Crystal, Symmetry, Method, Result
AgNiNpO6, No. 163, r2SCAN+U, magnetic moment per atom 0.01 μ_B/atom
Cs2LiAlAs2, Ibam, r2SCAN+rVV10, electron mass parallel to the a-axis 0.49 m_e; electron mass parallel to the c-axis 0.51 m_e; electron effective mass along the b axis 3.0 m_e
C4H4ClN3, No. 14, r2SCAN+rVV10 shifted to the HSE06 gap, zero-frequency electronic refractive index 1.77; high-frequency dielectric constant 3.13; refractive index at 589 nm 1.81; optical birefringence (λ → ∞) 0.407; birefringence at 589 nm 0.456; reciprocal dispersive power 24
CsRbMgI4, P21/m, r2SCAN+rVV10, ΔEf -1.53 eV per atom